Q: What does LDA give for orthorhombic Sr$_{8}$Sn$_{4}$PO$_{15}$ (Cmm2, no. 35) (remark: doubtful: the moment doesn't fit the electron count, so bands are partly filled on this k-mesh)?
A: The calculated widest DOS gap near the Fermi level E$_{F}$ is 1.020 eV and the calculated energy of the lowest unoccupied state relative to the highest occupied state is 0.000 eV.